InGaPSb (R3m) by DFT-LDA -> volume 26.4 Å³ per atom
In2Al2N3P (#25) by DFT (PBEsol) -> volume 14.8 Å³ per atom
In4Al2P3Sb3 (#156), uniaxial strain ε = -0.8% along [11-20] by MACE-MPA-0 (machine-learned potential) -> volume 29.0 Å³ per atom
MgZn5CdO7 (#8) by hybrid DFT (HSE06) -> volume 12.4 Å³ per atom